DFT results

r2SCAN run on monoclinic Hg4TiGeSe8 (space group C2, No. 5), neutral Hg vacancy (site 2 of 3), 28-atom host supercell, chemical potentials taken from the elemental phases finished: formation energy = 1.61 eV
vdW-DF-cx run on stannite Cu2CdSnSe4 (space group I-42m), neutral Sn interstitial, 32-atom cell, from the pure elements (remark: doubtful: it includes the strain energy of another functional's geometry) finished: formation energy = 2.16 eV
LDA run on hexagonal TaMo2CrN4 (space group P-6m2, No. 187), neutral Cr vacancy, 32-atom host supercell, chemical potentials taken from the elemental phases (remark: doubtful: it includes the strain energy of another functional's geometry) finished: formation energy = 2.35 eV
PBEsol run on monoclinic HfO2 (space group P21/c), neutral O vacancy (3-fold site), 24-atom cell, Hf-rich (remark: doubtful: it includes the strain energy of another functional's geometry) finished: formation energy = 1.26 eV